DFT results

r2SCAN run on Ca2SrO3 (space group P-3m1, #164), neutral O monovacancy (V_O) finished: net magnetic moment of the vacancy supercell relative to the pristine supercell = 0.00 μ_B